DFT results

At the DFT-r2SCAN level, SnHfO4 (Cm) shows an average distance from the Sn site to its first coordination shell of 2.060 Å.

According to DFT-PBEsol, Sn2SiC3 (Cm) has an average distance from the Sn site to its first coordination shell of 2.567 Å.